formula & symmetry & method & remark & conduction-band effective mass [m₀] \\
\hline
ordered Ca$_2$Mg$_{0.5}$Zn$_{0.5}$PAs & Cm & r2SCAN+D3(BJ) & - & 0.36 \\
LaHTe2 & P21/m & DFT-PBEsol & - & 0.76 \\
GaTaSCl$_4$ & C2 & r2SCAN+rVV10 & - & 1.80 \\
Na$_2$ZrCl$_6$ (sodium hexachlorozirconate) & R-3 & MGGAC & doubtful & 3.91 \\
AuBa$_2$P & Fm-3m & vdW-DF2 & - & 0.17 \\
Y$_4$C$_3$ & I-43d & HLE16 & - & 0.27 \\
Zr$_2$HfO$_6$ & Cm & DFT-r2SCAN & - & 1.18 \\
VH$_4$O$_2$BrCl & Cm & LDA+U & not the ground state; doubtful & 1.27 \\
BaSnSeO6 & P312 & MVS & - & 0.55 \\
Ba$_3$Sb$_2$S$_4$Te$_2$ & R-3m & rVV10 & - & 0.21 \\
Al$_3$As$_2$P & P3m1 & TASK & - & 0.31 \\
Cd2MgHg2ZnS6 & Cm & DFT-r2SCAN & - & 0.15 \\